Formula; Space group; Case; Functional; Relaxation volume in charge state 0 [Å3]; Formation energy sensitivity to equibiaxial tensile strain in the (001) plane for the defect with charge 0, ∂E_form/∂ε [meV/%]; Rate of change of the formation energy with uniaxial-stress tensile strain along [110], q = 0, lowest value over orientations [meV/%]; Rate of change of the formation energy with uniaxial-stress tensile strain along [110], q = 0, highest value over orientations [meV/%]
diamond cubic silicon; Fd-3m; point defect Sc_{Si}, most stable configuration of each charge state; DD-r2SCAN; 12.9; -101; -52; -43